| formula | theory | remark | result | lab value |
|---|---|---|---|---|
| Si/Si0.5Ge0.5 on Ge(001) | HSE06 + SOC | - | conduction band offset (Si0.5Ge0.5 relative to Si) 0.435 eV; valence band offset (Si relative to Si0.5Ge0.5) -0.236 eV; theoretical band gap of Si 0.469 eV; theoretical band gap of Si0.5Ge0.5 0.668 eV | the interface of Si with Si0.5Ge0.5: conduction band offset 130 meV, or 0.13 eV (Si0.5Ge0.5's edge is the higher, film, strained, on Si0.75Ge0.25 buffer, error 60 meV, in situ x-ray photoemission), valence band offset 360 meV (Si0.5Ge0.5's edge is the higher, film, strained, on unstrained Si (y = 0), error 60 meV, in situ x-ray photoemission) |
| PbSnO3/SrxCa1−xSnO3 (x = 0.5) heterojunction, coherently strained to (001)-oriented PbSnO3 | a dielectric-dependent hybrid + SOC | this method failed a lab check: barrier for electrons | conduction band offset (Sr0.5Ca0.5SnO3 relative to PbSnO3) 0.0457 eV | - |
| AlN/Al0.25Ga0.75N on GaN(0001) | HSE06 + SOC | - | conduction band offset (Al0.25Ga0.75N relative to AlN) -1.09 eV; theoretical band gap of AlN 5.08 eV; theoretical band gap of Al0.25Ga0.75N 3.68 eV | - |
| GaAs1−xSbx (x = 0.8125)/GaAs1−xSbx (x = 0.25) heterojunction, coherently strained to (001)-oriented InP | HSE06 + SOC | - | conduction band offset (GaAs0.75Sb0.25 relative to GaAs0.1875Sb0.8125) -0.397 eV; valence band offset (GaAs0.1875Sb0.8125 relative to GaAs0.75Sb0.25) 0.367 eV; theoretical band gap of GaAs0.1875Sb0.8125 0.630 eV; theoretical band gap of GaAs0.75Sb0.25 0.600 eV | - |
| SrTiO3/BaTiO3 heterojunction, coherently strained to (001)-oriented KNbO3 | a dielectric-dependent hybrid + SOC | this method failed a lab check: barrier for electrons | conduction band offset (BaTiO3 relative to SrTiO3) -0.149 eV | - |
| Ge/Zn0.875Mg0.125S0.375Se0.625 heterojunction, coherently strained to (110)-oriented Ge | HSE06 + SOC | this method failed a lab check: barrier for electrons | conduction band offset (Zn0.875Mg0.125S0.375Se0.625 relative to Ge) 0.0614 eV | - |
| SrSnO3/PbSnO3 heterojunction, coherently strained to (001)-oriented SrHfO3 | a dielectric-dependent hybrid + SOC | this method failed a lab check: barrier for electrons | conduction band offset (PbSnO3 relative to SrSnO3) 0.0758 eV | - |
| InxGa1−xAs (x = 0.5625)/In0.9375Al0.0625As0.5P0.5 heterojunction, coherently strained to (001)-oriented In0.625Al0.375As | HSE06 + SOC | - | conduction band offset (In0.9375Al0.0625As0.5P0.5 relative to In0.5625Ga0.4375As) 0.192 eV; valence band offset (In0.5625Ga0.4375As relative to In0.9375Al0.0625As0.5P0.5) 0.230 eV; theoretical band gap of In0.5625Ga0.4375As 0.540 eV; theoretical band gap of In0.9375Al0.0625As0.5P0.5 0.961 eV | - |
| Ge/In0.3125Al0.25Ga0.4375As heterojunction, coherently strained to (110)-oriented Ge | HSE06 + SOC | this method failed a lab check: barrier for electrons | conduction band offset (In0.3125Al0.25Ga0.4375As relative to Ge) 0.0200 eV | - |
| InxAl1−xAs (x = 0.9375)/InP heterojunction, coherently strained to (001)-oriented InP | HSE06 + SOC | - | conduction band offset (InP relative to In0.9375Al0.0625As) 0.383 eV; valence band offset (In0.9375Al0.0625As relative to InP) 0.537 eV; theoretical band gap of In0.9375Al0.0625As 0.465 eV; theoretical band gap of InP 1.38 eV | - |
| ZnO/MgxZn1−xO (x = 0.25) heterojunction, coherently strained to (0001)-oriented Cd0.0625Zn0.9375O | HSE06 + SOC | - | conduction band offset (Mg0.25Zn0.75O relative to ZnO) 0.338 eV; theoretical band gap of ZnO 2.48 eV; theoretical band gap of Mg0.25Zn0.75O 3.04 eV | - |
| AlAs0.25Sb0.75/GaSb on AlAs0.25Sb0.75(110) | HSE06 + SOC | - | conduction band offset (GaSb relative to AlAs0.25Sb0.75) -0.147 eV; valence band offset (AlAs0.25Sb0.75 relative to GaSb) -0.663 eV; theoretical band gap of AlAs0.25Sb0.75 1.48 eV; theoretical band gap of GaSb 0.668 eV | - |
| In0.625Ga0.375As0.5P0.5/In0.75Al0.25As0.8125P0.1875 heterojunction, coherently strained to (001)-oriented InP | HSE06 + SOC | - | conduction band offset (In0.75Al0.25As0.8125P0.1875 relative to In0.625Ga0.375As0.5P0.5) 0.0780 eV; valence band offset (In0.625Ga0.375As0.5P0.5 relative to In0.75Al0.25As0.8125P0.1875) 3.95e-05 eV; theoretical band gap of In0.625Ga0.375As0.5P0.5 0.980 eV; theoretical band gap of In0.75Al0.25As0.8125P0.1875 1.06 eV | - |
| InxGa1−xAs (x = 0.1875)/AlAs heterojunction, coherently strained to (001)-oriented GaAs | HSE06 + SOC | - | conduction band offset (AlAs relative to In0.1875Ga0.8125As) 0.275 eV; valence band offset (In0.1875Ga0.8125As relative to AlAs) 0.662 eV; theoretical band gap of In0.1875Ga0.8125As 1.03 eV; theoretical band gap of AlAs 1.97 eV | - |
| Si1−xGex (x = 0.34375)/Ge heterojunction, coherently strained to (001)-oriented Si0.5Ge0.5 | HSE06 + SOC | - | conduction band offset (Ge relative to Si0.65625Ge0.34375) 0.379 eV; valence band offset (Si0.65625Ge0.34375 relative to Ge) -0.613 eV; theoretical band gap of Si0.65625Ge0.34375 0.916 eV; theoretical band gap of Ge 0.681 eV | - |
| KTaO3/KTaxSb1−xO3 (x = 0.5) heterojunction, coherently strained to (001)-oriented YInO3 | a dielectric-dependent hybrid + SOC | this method failed a lab check: barrier for electrons | conduction band offset (KTa0.5Sb0.5O3 relative to KTaO3) 0.763 eV | - |
| Hg0.0625Mg0.9375S/Zn0.8125Cd0.125Mg0.0625S0.375Se0.4375Te0.1875 on Zn0.375Cd0.625S(001) | HSE06 + SOC | - | conduction band offset (Zn0.8125Cd0.125Mg0.0625S0.375Se0.4375Te0.1875 relative to Hg0.0625Mg0.9375S) -0.211 eV; valence band offset (Hg0.0625Mg0.9375S relative to Zn0.8125Cd0.125Mg0.0625S0.375Se0.4375Te0.1875) -1.57 eV; theoretical band gap of Hg0.0625Mg0.9375S 3.80 eV; theoretical band gap of Zn0.8125Cd0.125Mg0.0625S0.375Se0.4375Te0.1875 2.01 eV | - |
| InxGa1−xAs (x = 0.125)/Al0.75Ga0.25As0.875Sb0.125 heterojunction, coherently strained to (001)-oriented GaAs | HSE06 + SOC | - | conduction band offset (Al0.75Ga0.25As0.875Sb0.125 relative to In0.125Ga0.875As) 0.324 eV; valence band offset (In0.125Ga0.875As relative to Al0.75Ga0.25As0.875Sb0.125) 0.215 eV; theoretical band gap of In0.125Ga0.875As 1.09 eV; theoretical band gap of Al0.75Ga0.25As0.875Sb0.125 1.63 eV | - |
| In0.0625Al0.5625Ga0.375N/In0.125Al0.875N on AlN(0001) | HSE06 + SOC | - | conduction band offset (In0.125Al0.875N relative to In0.0625Al0.5625Ga0.375N) 0.150 eV; theoretical band gap of In0.0625Al0.5625Ga0.375N 4.02 eV; theoretical band gap of In0.125Al0.875N 4.46 eV | - |
| MgS1−xTex (x = 0.5)/ZnTe heterojunction, coherently strained to (001)-oriented ZnTe | HSE06 + SOC | - | conduction band offset (ZnTe relative to MgS0.5Te0.5) -0.0271 eV; valence band offset (MgS0.5Te0.5 relative to ZnTe) -0.935 eV; theoretical band gap of MgS0.5Te0.5 2.95 eV; theoretical band gap of ZnTe 1.99 eV | - |
| ZnxCd1−xSe (x = 0.4375)/CdxMg1−xSe (x = 0.6875) heterojunction, coherently strained to (001)-oriented Zn0.625Cd0.375Se | HSE06 + SOC | - | conduction band offset (Cd0.6875Mg0.3125Se relative to Zn0.4375Cd0.5625Se) 0.0566 eV; valence band offset (Zn0.4375Cd0.5625Se relative to Cd0.6875Mg0.3125Se) 0.171 eV; theoretical band gap of Zn0.4375Cd0.5625Se 1.67 eV; theoretical band gap of Cd0.6875Mg0.3125Se 1.90 eV | - |
| Ge/ZnSe heterojunction, coherently strained to (110)-oriented GaAs | HSE06 + SOC | this method failed a lab check: barrier for electrons | conduction band offset (ZnSe relative to Ge) 0.0523 eV | the interface of Ge with ZnSe: conduction band offset 0.51 eV (ZnSe's edge is the higher, average of several measurements, amorphous and crystalline Ge, photoemission) |
| GaAs/Al0.0625Ga0.9375As0.875Sb0.125 heterojunction, coherently strained to (110)-oriented GaAs | HSE06 + SOC | - | conduction band offset (Al0.0625Ga0.9375As0.875Sb0.125 relative to GaAs) 0.0551 eV; valence band offset (GaAs relative to Al0.0625Ga0.9375As0.875Sb0.125) -0.192 eV; theoretical band gap of GaAs 1.30 eV; theoretical band gap of Al0.0625Ga0.9375As0.875Sb0.125 1.17 eV | - |
| β-(AlxGa1−x)2O3 (x = 0.625)/β-(AlxGa1−x)2O3 (x = 0.375) heterojunction, coherently strained to (010)-oriented β-Ga2O3 | a dielectric-dependent hybrid + SOC | - | conduction band offset (β-Al0.75Ga1.25O3 relative to β-Al1.25Ga0.75O3) -0.517 eV; theoretical band gap of β-Al1.25Ga0.75O3 6.37 eV; theoretical band gap of β-Al0.75Ga1.25O3 5.78 eV | - |